Computed values

HSE06+D3 predicts that monoclinic Bi3LuO4Se2 [Cm] has a magnetic moment of 0.0 μB/atom.